Simulation summary

At the r2SCAN on r2SCAN+rVV10 geometries level, the reaction Hf-O + H2 → Hf-H + H-O of one molecule with one Hf-O bond in amorphous HfAl2O5 (at one 2.11 Å bond picked as typical, with the attacked Hf bonded to 7 O, and the leaving O to 2 Al and 1 Hf at angles of 100° and 101° to the bond) (remark: the same calculation in r2SCAN+rVV10 missed its lab check on reaction energies; a learned potential made the glass; other bonds change too; the search is unsure in glasses with a metal; the attacked bond doesn't fully break) shows a ΔE_rxn (vs. free molecule + empty glass, negative = favourable) of 2.36 eV.
According to LAK on r2SCAN geometries, GaAlAs2 (P-4m2) containing 1.4×10²¹ C atoms/cm³ in place of 12.5% of the Al atoms (ordered alloy, neutral dopants in a periodic supercell, undoped r2SCAN lattice parameters, without SOC) (remark: not checked against measurements) has a calculated center of gravity of the minority-spin in-gap impurity band relative to the valence-band maximum of 1.56 eV, a calculated minority-spin in-gap impurity band minimum (energy above the VBM) of 1.09 eV, a calculated in-gap IB maximum, E_max − Ev (minority spin) of 1.72 eV, an electron filling of the in-gap impurity band (minority spin) of 11 %, a dopant (C) contribution to the spin-minority defect band in the gap of 20 % and a fraction of the minority-spin in-gap impurity band localized on the nearest neighbors of C of 37 %.
According to r2SCAN+rVV10 on rev-vdW-DF2 geometries, an ordered monolayer of the alkene C8H7F9 (Si-H* + R-CH=CH2 → Si-CH2CH2R*, R = 1H,1H,2H,2H-perfluorohexyl) on H-terminated Si(111) (one H per surface Si atom) (areal density 2.61 nm⁻², 1-molecule supercell) (remark: this kind of calculation missed its lab check; such changes were mostly too negative) has a ΔΦ (vacuum level shift, no band bending) of 0.02 eV.
According to RPBE//rev-vdW-DF2, Ru(CH3)Cl(CO)3 on Al/Ru-terminated RuAl(110) (remark: the same calculation in rev-vdW-DF2 missed its lab check) has a formation energy w.r.t. Ru(s) + CH4(g) + H2O(g) + HCl(g) + H2(g) of 4.57 eV.
At the r2SCAN level, cleavage on the (111) plane of RuTi (Pm-3m) (cut between atomic planes 0.89 Å apart, with Ti outermost on one side and Ru on the other) (remark: r2SCAN probably overstates the clean faces' magnetism) shows a cleavage stress σ at an opening of 1.05 Å (unrelaxed) of 33.1 GPa, a cleavage stress σ at an opening of 1.4 Å (unrelaxed) of 25.2 GPa, a cleavage stress σ at an opening of 1.9 Å (unrelaxed) of 15.5 GPa, a cleavage stress σ at an opening of 2.6 Å (unrelaxed) of 7.54 GPa and a cleavage stress σ at an opening of 3.6 Å (unrelaxed) of 2.42 GPa.
At the DD-PBE0 on HSE06 geometries level, the Ca_{Zr}–H_{i} center in baddeleyite (zirconia) (charge 0, spin 1/2, about C1 symmetry, nucleus: O with 2 Zr at 2.09 to 2.14 Å, 1 O at 2.30 Å and 1 Ca at 2.50 Å, with the most spin) (remark: this charge is never the stable one) shows a ¹⁷O hyperfine coupling (Axx + Ayy + Azz)/3 of -49.0 MHz, a uniaxial hyperfine constant b of the oxygen-17 nucleus (A∥ = a + 2b) of -97.4 MHz, a CQ(¹⁷O) of -11.0 MHz and a net spin within the atom's Voronoi cell of 0.634 electrons.
According to HSE06 on r2SCAN geometries, an In atom (bonded to 4 O at 2.06 to 2.09 Å) in a-InGaZnO (In:Ga:Zn = 4:1:1) (melt-quench model no. 7, without defects) (remark: such values missed their lab check, which had only other elements; a learned potential made the glass) has a quadrupole coupling constant C_Q of ¹¹⁵In of -176 MHz.
According to r2SCAN+rVV10, monoclinic P21/c Hf0.5Zr0.5O2 co-doped with Sr (6.25%) and Ta (12.5%) on the cation sublattice (σ = 0, single SQS configuration, Hf13Zr13Ta4Sr2O64) (remark: not checked against measurements) has a shortest edge length of the pseudo-cubic unit cell of 5.128 Å, an intermediate pseudocubic lattice parameter of 5.217 Å and a maximum pseudocubic lattice parameter of 5.278 Å.
At the r2SCAN+rVV10 level, the reaction O-H* + Al(iBu)3 → O-Al(iBu)2* + isobutane (first ligand exchange) on SiO2(101) (α-cristobalite, 4.9 single silanols/nm²) (periodic cell with a 1.63 nm² cross section) shows a final-state Al–O bond length (new bond) of 1.75 Å.
At the rev-vdW-DF2 level, Cl-precovered Mo(321) (7.2 Cl per nm²) with adsorbed CH2OH (simulation cell of 1.11 nm² in the surface plane) (remark: this method missed its lab check on clean surfaces) shows a formation energy relative to CH4(g), H2O(g) and H2(g) of 0.87 eV and a weakening of adsorption relative to the clean surface (positive if weaker) of 0.57 eV.
According to r2SCAN+rVV10, MoCl5/m-HfO2(001) (clean surface) (coverage 0.95 × 10¹⁴ cm⁻², molecular state) (remark: not checked against measurements; the surface is metastable, as it has a lower form) has an adsorption energy, defined as E(adsorbate/surface) − E(surface) − E(free adsorbate) of -3.83 eV.
According to rev-vdW-DF2, an ordered monolayer of the alcohol C12H26O (R-OH → RO* + ½ H2, R = dodecyl) on pristine Rh(111) (areal density 5.36 nm⁻², 1-molecule supercell) (remark: this kind of calculation missed its lab check; such tilts were far too large) has an inclination of the molecular tails to the surface normal of 10 deg.
According to r2SCAN+rVV10, Hf(NEtMe)4 adsorbed on hydroxylated bixbyite In2O3(111), with 3.4 bridging OH per nm² (coverage 0.56 × 10¹⁴ cm⁻², molecular state) (remark: at best metastable, as a reacted form is lower in r2SCAN+rVV10; a bond of the surface opens) has a shortest N-In bond length between adsorbate and surface of 2.43 Å, a shortest Hf-O bond length between adsorbate and surface of 2.18 Å, a smallest H-acceptor separation among surface-donated O-H···N hydrogen bonds of 1.80 Å, a largest change in hafnium-nitrogen bond length on adsorption of 0.260 Å, a largest change in carbon-nitrogen bond length on adsorption of 0.030 Å and a largest change in carbon-hydrogen bond length on adsorption of -0.013 Å.
At the DD-RSH-CAM level, the Ir_{Al} defect in zinc-blende aluminum phosphide (F-43m) shows a highest thermodynamically stable charge state of 2 e and a minimum stable charge state of -1 e.
At the LAK on r2SCAN geometries level, an O atom (bonded to 3 In and 1 Ga; 3.49 Å from the defect) at an O vacancy (charge 0; the missing O was bonded to 4 In; nearest metals In at 1.5 Å, In at 2.2 Å, In at 2.2 Å, In at 2.5 Å and In at 3.7 Å) in amorphous In-Ga-O with In:Ga = 3:1 (remark: such values missed their lab check; a learned potential made the glass; the sign means little, as η is near 1) shows a ¹⁷O quadrupolar coupling constant C_Q of 1.55 MHz.
According to r2SCAN, Mo at the coincidence interface of Ir(111) with Ta-terminated WC-type TaN(0001) (one solute atom per 1.02 nm², matched at 16:13 surface cells, rotated by 13.9°, TaN strained by 2.7% and 2.7%) (remark: not checked against measurements; an idealized interface, with no sites tried inside the TaN) has a solute binding energy at the most stable site relative to a substitutional site in bulk Ir, negative if bound of 0.14 eV.
According to HSE06, interstitial H near the interface of SiO2 on relaxed Si0.25Ge0.75(001) (0.4 Å into the Si0.25Ge0.75 from interface 1, 2 Si neighbours at charge +1, 1 Si at charge -1) (remark: one site in one model; a metastable level; this method missed its lab check) has a (+1/0) charge transition level above the VBM of Si0.25Ge0.75 of 0.72 eV, an energy from the +1/0 defect transition level up to the Si0.25Ge0.75 CBM of 0.11 eV, a (+1/0) charge transition level above the a-SiO2 VBM of 5.08 eV and a depth of the (+1/0) defect level below the conduction band edge of amorphous SiO2 of 2.39 eV.
At the HSE06 level, the Ti_{Ga}–V_{Ga} center in β-gallium oxide (charge +1, spin 1/2, on the Ga site with 4 O at a mean 1.84 Å and the Ga site with 4 O at a mean 1.84 Å, about C2 symmetry, nucleus: O with 2 Ga at 1.98 to 1.99 Å, with the most spin, mean of 2 alike) (remark: the ground state is unsure; may be spin-contaminated) shows a p-projected spin magnetization within the atom's PAW sphere of 0.737 electrons.
At the HSE06 level, a Si dangling bond (backed by two C and one O) near the interface of SiO2 on 3C-SiC(001) (0.8 Å into the 3C-SiC from interface 2, total charge 0, reaction: Si• + H2 → Si-H + H) (remark: one path at one site in one model; this method missed its lab check) shows a forward energy barrier of 1.28 eV, an energy of the transition state relative to the final state of 0.14 eV and a total-energy change from initial to final state of 1.14 eV.
At the rev-vdW-DF2 level, the reaction Cu(hfac)(vtms)* → Cu(hfac)* + vtms* on Al-terminated θ-CuAl2(001) precovered with 21.9 Cu per nm² (1.83 nm² cell, hfac: hexafluoroacetylacetonate, vtms: vinyltrimethylsilane, SiC5H12) (remark: the surface itself rearranges; counts from the reactant's rearranged layer; the layer is metastable) shows a dTS(Cu-C), breaking bond of 2.54 Å, a magnitude of the TS imaginary frequency with the slab atoms held fixed of 51 1/cm, a transition-state net Bader charge of the adsorbate of -0.84 e and a zero-point energy contribution to the forward activation barrier of -0.03 eV.
According to r2SCAN+rVV10, the reaction O(g) → O(surface) on Ge(110) whose top Ge atoms each carry one H, after 17.7 O per nm² have adsorbed (lateral cell area of 1.36 nm²) (remark: this method missed its lab check on metals; a rebuilt layer, which a real surface needn't reach) has a coverage-averaged reaction energy, 0 → this coverage of -5.58 eV.
According to PBEsol, randomly placed S atoms on Ir sites in Ir (Fm-3m) (12.0 per 100 lattice sites) (remark: many defects may have changed form on relaxing; not fully relaxed) has a root-mean-square displacement of atoms from their ideal lattice positions of 0.23 Å and a largest principal lattice strain in any cell vs. the perfect crystal at the same volume (±2 points) of 0.5 %.
According to rev-vdW-DF2//r2SCAN+rVV10, the etch step (*N)3SiF + HF(g) → (*N)2SiF2 + *NH (HF breaking the Si-N back bond, with a neighbouring group of the surface as the proton's relay) on a-Si3N4 (NH2 areal density = 4.3 nm⁻², NH areal density = 4.3 nm⁻²) (Si center, neighbors before reaction F (1.60 Å), N (1.73 Å), N (1.76 Å) and N (1.78 Å), scission of the 1.78 Å bond, 1.16 nm² cell) (remark: r2SCAN+rVV10 missed its lab check on barriers; a higher saddle may lie on the way; its edge-sharing tetrahedra may be unusually reactive; one patch of a glass that a learned potential made; one site of one small amorphous model; the surface is metastable, as it has a lower form) has an E_act (adsorbed reactants → TS) of 1.44 eV, a transition state energy ETS referenced to the free reactants of 0.63 eV and a backward activation energy Ea,b of 2.46 eV.
At the r2SCAN level, amorphous TeO2 with one added Rh atom (charge state 0, averaged over cells) (remark: a learned potential made the glass) shows an atoms-in-molecules charge of Rh in the pre-migration state of 0.56 e, a M_tot at the migration IS of 1 μB, a nearest-neighbor distance of Rh in the initial state of migration of 2.07 Å and a strain energy of the amorphous host at the initial state of the hop of 3.04 eV.
At the HSE06 (relaxed in HSE06) level, F occupying the oxygen site in underdense a-InGaZnO4 (ρ = 5.24 g cm⁻³) (in place of an O atom that had two Ga neighbors at 1.86 and 1.88 Å and one Zn neighbor at 2.04 Å) (remark: a learned potential made the glass; not checked against measurements; one site in one model; a lower form exists) shows a Fermi level, counted upwards from the conduction band minimum, at which the ion takes two electrons and parts into a neutral O vacancy and a distant ion (charge +1) of 0.59 eV.
According to r2SCAN, a Ga atom (bonded to 4 O; 3.62 Å from the defect) at interstitial H (charge -1; as H on metal; nearest metals Zn at 1.7 Å, Ga at 1.7 Å, Zn at 2.7 Å, Zn at 3.0 Å and Zn at 3.1 Å) in amorphous Ga-Zn-O with Ga:Zn = 1:2 (remark: such values missed their lab check; a learned potential made the glass; usually not the lowest form at this charge) has a ⁷¹Ga quadrupolar coupling constant C_Q of 14.4 MHz and an electric-field-gradient (EFG) asymmetry η of 0.67.
According to PBEsol on HSE06 geometries, the Cr_{Ga} defect in cubic gallium phosphide (charge -2, spin 5/2, about Td symmetry, nucleus: Ga with 4 P at 2.36 to 2.37 Å, 5.44 Å from the atom with the most spin, mean of 6 alike) (remark: the isotropic part lacks core polarization) has an A_iso(⁶⁹Ga) of 1.51 MHz and a ⁶⁹Ga anisotropic hyperfine parameter b (A∥ = a + 2b) of 0.08 MHz.
At the r2SCAN level, an O atom (bonded to 3 In and 2 Zn; 3.69 Å from the defect) at interstitial H (charge -1; as a hydroxyl; nearest metals Ga at 2.3 Å, Zn at 2.6 Å, In at 2.7 Å, Ga at 2.7 Å and Ga at 3.0 Å) in a-InGaZnO (In:Ga:Zn = 3:2:1) (remark: such values missed their lab check; a learned potential made the glass; it may ionize in a larger cell; metals trap two of the electrons, and in HSE06 such forms are almost never as stable as charge +1; the sign means little, as η is near 1) shows a ¹⁷O quadrupolar coupling constant C_Q of 1.20 MHz and an electric-field-gradient (EFG) asymmetry η of 0.92.
According to RPBE on rescaled r2SCAN geometries, titanium (P6_3/mmc) has a bulk N(EF) of 0.956 states/(eV atom).
According to r2SCAN, interstitial Ta in GaAl3P4 (P-43m) (an ordered alloy) has a r_min(Ta–Ga), charge state q = +3 of 2.63 Å, a r_min(Ta–Ga), charge state q = +2 of 2.58 Å, a r_min(Ta–Ga), charge state q = +1 of 2.49 Å, a r_min(Ta–Ga), charge state q = 0 of 2.48 Å and a r_min(Ta–Ga), charge state q = -1 of 2.47 Å.
According to r2SCAN, interstitial Ir (Ir_{i}) diffusion in pentatitanium trisilicide (P6_3/mcm) (remark: not checked against measurements; a structure wasn't relaxed in its final electronic state) has an energy barrier for migration parallel to [001] of 0.44 eV, a 3D migration barrier of 2.46 eV and a transition-state solution energy of Ir, highest saddle, vs. elemental bulk Ir of 0.93 eV.
At the PBEsol level, amorphous-phase Ti48Si12N40 (melt-quench model) (remark: a learned potential made the glass) shows a dens. of 4.51 g cm⁻³.